{"formula": "cluster of 6 Mn atoms on the bare TaC(100) surface", "case": "adsorption only, no surface reaction", "xc": "RPBE", "remark": "the same calculation in r2SCAN+rVV10 missed its lab check", "E(heaped or upright) − E(flat-lying) [eV]": 0.02}
{"formula": "Re4 cluster on Mo(110)", "case": "adsorption only, no surface reaction", "xc": "DFT-PBEsol", "remark": "the same calculation in r2SCAN+rVV10 missed its lab check", "E(heaped or upright) − E(flat-lying) [eV]": 2.21}
{"formula": "Ru_5/β-Si3N4(10-10) with surface NH2 and NH densities of 4.5 and 4.5 nm⁻², respectively", "case": "adsorption only, no surface reaction", "xc": "r²SCAN+rVV10", "remark": "this method missed its lab check; may include a change of the surface itself; an atom lies within the surface; rests on an intact structure that is metastable against reacting with the surface; the flat form isn't level", "E(heaped or upright) − E(flat-lying) [eV]": -1.53}
{"formula": "supported In_4 cluster on bare β-phase Mo2N(001)", "case": "adsorption only, no surface reaction", "xc": "RPBE", "remark": "the same calculation in r2SCAN+rVV10 missed its lab check", "E(heaped or upright) − E(flat-lying) [eV]": 0.36}
{"formula": "5-atom Zn cluster on TiN(111) capped by 1 ML F occupying the N sites of the following layer", "case": "adsorption only, no surface reaction", "xc": "RPBE", "remark": "the same calculation in r2SCAN+rVV10 missed its lab check; a larger cell may hold a lower, longer shape; an idealized termination", "E(heaped or upright) − E(flat-lying) [eV]": -0.30}
{"formula": "cluster of 5 Nb atoms on the bare RuAl(110) surface", "case": "adsorption only, no surface reaction", "xc": "DFT-PBEsol", "remark": "the same calculation in r2SCAN+rVV10 missed its lab check", "E(heaped or upright) − E(flat-lying) [eV]": 1.14}
{"formula": "Ru_5 on hydroxylated m-HfO2(-111) (2.3 terminal and 2.3 bridging OH groups per nm²)", "case": "adsorption only, no surface reaction", "xc": "r²SCAN+rVV10", "remark": "this method missed its lab check; rests on an intact structure that is metastable against reacting with the surface; the flat form isn't level", "E(heaped or upright) − E(flat-lying) [eV]": -0.89}
{"formula": "Bi_6 adsorbed on pristine rutile TiO2(110)", "case": "adsorption only, no surface reaction", "xc": "rev-vdW-DF2", "remark": "the same calculation in r2SCAN+rVV10 missed its lab check; depends on the slab's thickness; the flat form isn't level", "E(heaped or upright) − E(flat-lying) [eV]": -1.35}